Computed values

HfGa2-type TiAl$_2$ by isotropic Eliashberg theory in r2SCAN → r2SCAN superconducting transition temperature from isotropic Eliashberg theory including any spin-orbit correction 0.0 K